DFT results

We ran r²SCAN+D3(BJ) on TaWS2Se2 in P3m1 (+1% biaxial strain in the (0001) plane) and found that its mean atomic volume is 20.3 Å³/atom.
We ran PET-OMat-S (machine-learned potential) on W2TiVO8 in Pmmm (remark: doubtful: it relaxed to a cell whose proportions differ from the given one's by over 8%) and found that its frequency of the lowest Γ-point optical mode (negative values denote imaginary frequencies) is -250.2 1/cm.
We ran PBE on MgLa2TiO6 in P21/c (at 9 GPa) and found that its theoretical E_gap is 3.29 eV.
When a 2D slab of tungsten ditelluride is calculated with PBE, the E_vac − E_F is 4.44 eV.